Computed values

| formula | system | functional | remark | average high-frequency dielectric constant ε$_∞$ |
|---|---|---|---|---|
| polar orthorhombic HfO$_2$ (space group 29) with a cation-site Ti fraction of 3.12% | stress-free, one quasi-random Hf31TiO64 cell | DFT-LDA | not checked against measurements | 5.24 |
| Pca21-phase HfO$_2$ in which Si fills adjacent cation planes normal to a in turn, on 12.5% of the cation sites | stress-free, Hf28Si4O64 cell | DFT-LDA | not checked against measurements | 5.02 |
| nickel-doped HfO$_2$, monoclinic P21/c polymorph, 3.12% cation-site substitution, 1.56% of O sites vacant as compensation | stress-free, one quasi-random Hf31NiO63 cell | DFT-LDA | not checked against measurements; the gap is narrow, which makes responses unsure | 5.03 |
| polar Pca2₁ phase of Hf$_{0.5}$Zr$_{0.5}$O$_2$ with 6.25 cat.% La and F on 3.12% of anion sites | stress-free, one quasi-random Hf15Zr15La2O62F2 cell | DFT-LDA | not checked against measurements | 5.23 |
| Y–Sc co-doped polar o-phase ZrO$_2$ (Pca2_1) with Y on 6.25% and Sc on 6.25% of cation sites, compensated by vacancies on 3.12% of O sites | stress-free, one quasi-random Zr28Y2Sc2O62 cell | DFT (PBEsol) | not checked against measurements; a more distorted form of the stress-free polar phase is lower | 5.35 |
| Ti-doped tetragonal HfO$_2$ (P42/nmc) with 6.25% of the cation sites substituted | clamped to the polar phase's (111) plane at 0% biaxial strain, in its own lowest orientation, one quasi-random Hf30Ti2O64 cell | DFT-LDA | not checked against measurements; the tetragonal cell is distorted, and is tetragonal only on average | 5.27 |
| tetragonal (P42/nmc) Hf0.5Zr0.5O2 with Mg on 6.25% of the cation sites and compensating vacancies on 3.12% of the O sites | clamped to the polar phase's (111) plane at +2% biaxial strain, in its own lowest orientation, one quasi-random Hf15Zr15Mg2O62 cell | r2SCAN meta-GGA | not checked against measurements; the tetragonal cell is distorted, and is tetragonal only on average | 4.73 |
| polar orthorhombic (Pca21) Hf0.5Zr0.5O2 with Al on 6.25% of the cation sites and Ta on 6.25% of the cation sites | stress-free, one quasi-random Hf14Zr14Al2Ta2O64 cell | r2SCAN meta-GGA | not checked against measurements | 4.84 |
| lead-doped ZrO$_2$, monoclinic P21/c polymorph, 6.25% cation-site substitution, 3.12% of O sites vacant as compensation | stress-free, one quasi-random Zr30Pb2O62 cell | DFT (PBEsol) | not checked against measurements | 5.46 |
| tetragonal (P42/nmc) Hf$_{0.5}$Zr$_{0.5}$O$_2$ with uncompensated O vacancies on 1.56% of the O sites | clamped to the polar phase's (001) plane at -2% biaxial strain, in its own lowest orientation, one quasi-random Hf16Zr16O63 cell | DFT (PBEsol) | not checked against measurements | 5.61 |
| yttrium and tantalum co-doped HfO$_2$, monoclinic P21/c polymorph, 12.5% and 12.5% of cation sites respectively | stress-free, one quasi-random Hf24Y4Ta4O64 cell | HSE06 hybrid DFT | not checked against measurements | 4.30 |
| tetragonal Hf$_{0.5}$Zr$_{0.5}$O$_2$ (P42/nmc) whose cation sites are 6.25% Al and 6.25% Ga and whose O sites are 3.12% vacant for charge compensation | stress-free, one quasi-random Hf14Zr14Al2Ga2O62 cell | HSE06 hybrid DFT | not checked against measurements; the tetragonal cell is distorted, and is tetragonal only on average | 4.34 |